* BaTa4O6 (barium tantalum oxide) (P4/mmm): optB86b-vdW average DOS within approximately ±0.4 eV of the Fermi level 0.208 states/eV per atom
* Sc2HfIr9 intermetallic (P4/mmm), neutral iridium-on-scandium antisite defect, calculated in a cell of 24 atoms: hybrid DFT (HSE06) average DOS within approximately ±0.4 eV of the Fermi level 0.516 states/eV per atom
* Y4RuPt3 (P4/mmm), La substituting for Y (14-fold site), 1 in 16: DFT-PBEsol average DOS within approximately ±0.4 eV of the Fermi level 0.447 states/eV per atom
* Ba4PtP (C2/c): DFT-PBEsol average DOS within approximately ±0.4 eV of the Fermi level 0.865 states/eV per atom, Hill-averaged shear modulus GH 8.17 GPa, polycrystalline Young's modulus (Hill) 20.68 GPa, Hill-averaged Poisson ratio 0.266, vL (polycrystal) 2.307 km/s, transverse elastic wave velocity in the polycrystal 1.302 km/s
* A15 Nb3Ge (Pm-3n), Pt substituting for Ge, 1 in 8: DFT-PBEsol average DOS within approximately ±0.4 eV of the Fermi level 1.008 states/eV per atom
* Hf2Ni3CuAl2 intermetallic (P3m1), neutral aluminum-on-nickel antisite defect (next to 3 Al, 4 Hf and 4 Ni), calculated in a cell of 32 atoms: DFT-PBEsol average DOS within approximately ±0.4 eV of the Fermi level 0.498 states/eV per atom
* YRh4NiGa2 intermetallic (P4/mmm), neutral yttrium-on-gallium antisite defect (8-fold site), calculated in a cell of 32 atoms: DFT (r2SCAN) average DOS within approximately ±0.4 eV of the Fermi level 0.522 states/eV per atom, spin polarization around the Fermi energy -42.04 %, total magnetization of the cell 6.369 μB, maximum site-projected spin moment 0.981 μB
* SrPd3P (C2/m), neutral Pd-on-Sr antisite, 30-atom cell: HSEsol average DOS within approximately ±0.4 eV of the Fermi level 0.368 states/eV per atom
* Ti3Mn8Al intermetallic (P3m1), vanadium at the titanium position (next to 3 Al, 12 Mn and 1 Ti), substitution level 1/9: DFT (LDA) average DOS within approximately ±0.4 eV of the Fermi level 1.190 states/eV per atom
* AgSn5 intermetallic (Fmmm), neutral tin vacancy defect (site 2 of 3), calculated in a cell of 24 atoms: DFT-PBEsol average DOS within approximately ±0.4 eV of the Fermi level 0.457 states/eV per atom
* L12 FePd3 (Pm-3m), W substituting for Fe, 1 in 8: DFT (r2SCAN) average DOS within approximately ±0.4 eV of the Fermi level 0.713 states/eV per atom, spin polarization around the Fermi energy -42.72 %, total magnetization of the cell 32.12 μB, maximum site-projected spin moment 3.656 μB
* Hf3Rh2CuGaAl2 (Cm), neutral hafnium vacancy defect (site 2 of 2), calculated in a cell of 27 atoms: DFT-PBEsol average DOS within approximately ±0.4 eV of the Fermi level 0.490 states/eV per atom
* HfCoNiIn intermetallic (F-43m): DFT-PBEsol average DOS within approximately ±0.4 eV of the Fermi level 0.774 states/eV per atom, spin polarization around the Fermi energy -10.26 %, maximum site-projected spin moment 0.529 μB
* ZnRu7Si8 (Fd-3m), far pair: hybrid DFT (HSE06) average DOS within approximately ±0.4 eV of the Fermi level 0.171 states/eV per atom
* Ti3VWC5 (titanium vanadium tungsten carbide) (R3m), phosphorus at the carbon position (site 4 of 5), substitution level 1/20: r²SCAN+SOC average DOS within approximately ±0.4 eV of the Fermi level 0.281 states/eV per atom
* Pd13Tl9 intermetallic (P-3m1), neutral palladium vacancy defect (site 4 of 4), calculated in a cell of 44 atoms: BEEF-vdW average DOS within approximately ±0.4 eV of the Fermi level 0.378 states/eV per atom
* NbFeIrAl intermetallic (F-43m), neutral niobium vacancy defect, calculated in a cell of 32 atoms: DFT (LDA) average DOS within approximately ±0.4 eV of the Fermi level 0.619 states/eV per atom, spin polarization around the Fermi energy 29.99 %, total magnetization of the cell 2.709 μB, maximum site-projected spin moment 0.443 μB
* Fe6Ga2N (P4/mmm): OFR2 average DOS within approximately ±0.4 eV of the Fermi level 0.731 states/eV per atom, spin polarization around the Fermi energy -20.83 %, maximum site-projected spin moment 2.488 μB
* Al2PAs (C2/m), Ge substituting for P, 1 in 12: optB86b-vdW average DOS within approximately ±0.4 eV of the Fermi level 0.245 states/eV per atom
* UNi4Zn intermetallic (F-43m): HLE17 average DOS within approximately ±0.4 eV of the Fermi level 1.881 states/eV per atom
* YZr2N3 (I4/mmm), P substituting for N (next to 1 Y and 5 Zr), 1 in 15: DFT (r2SCAN) average DOS within approximately ±0.4 eV of the Fermi level 0.255 states/eV per atom
* NiAl3 intermetallic (Pnma), iron at the aluminum position (3-fold site), x_Fe = 8.33%: hybrid DFT (HSE06) average DOS within approximately ±0.4 eV of the Fermi level 0.175 states/eV per atom
* BaMgIn3 intermetallic (I4mm), neutral carbon interstitial, calculated in a cell of 25 atoms: DFT (r2SCAN) average DOS within approximately ±0.4 eV of the Fermi level 0.395 states/eV per atom
* La3Ru2Zn9 intermetallic (C2/m), strontium at the lanthanum position (17-fold site), substitution level 1/6: DFT-PBEsol average DOS within approximately ±0.4 eV of the Fermi level 0.631 states/eV per atom
* CrZn6 intermetallic (I4/mmm), lithium at the zinc position (site 1 of 2), substitution level 1/24: DFT (r2SCAN) average DOS within approximately ±0.4 eV of the Fermi level 0.343 states/eV per atom, spin polarization around the Fermi energy 0.18 %, total magnetization of the cell 0.442 μB, maximum site-projected spin moment 3.155 μB
* Ni3Si (Pm-3m), Zn substituting for Ni, 1 in 24: DFT (r2SCAN) average DOS within approximately ±0.4 eV of the Fermi level 0.472 states/eV per atom
* B2 RuAl (Pm-3m): BEEF-vdW average DOS within approximately ±0.4 eV of the Fermi level 0.809 states/eV per atom
* MgYPd5P2 (P4/mmm), neutral Pd vacancy (14-fold site), 36-atom cell: DFT (r2SCAN) average DOS within approximately ±0.4 eV of the Fermi level 0.270 states/eV per atom
* Hf4SSe4Te3 (P1), neutral hafnium vacancy defect (next to 2 S and 4 Se), calculated in a cell of 24 atoms: optB88-vdW (remark: doubtful: the cell, or its vacuum, may be too small for this result) average DOS within approximately ±0.4 eV of the Fermi level 0.369 states/eV per atom
* Sc12FeAl3 intermetallic (P4/mmm), neutral iron-on-aluminum antisite defect (site 2 of 2), calculated in a cell of 32 atoms: DFT-PBEsol average DOS within approximately ±0.4 eV of the Fermi level 1.357 states/eV per atom, spin polarization around the Fermi energy -7.83 %, total magnetization of the cell 3.205 μB, maximum site-projected spin moment 2.439 μB
* Y3AsTe2 (P-3m1), neutral Te vacancy, 54-atom cell: WC average DOS within approximately ±0.4 eV of the Fermi level 0.487 states/eV per atom
* LaCu7O12 (Im-3), Zn substituting for Cu (6-fold site), 1 in 14: HSE12s (remark: doubtful: the cells may be in different spin or electronic states, so their differences needn't come from the stated change) average DOS within approximately ±0.4 eV of the Fermi level 0.149 states/eV per atom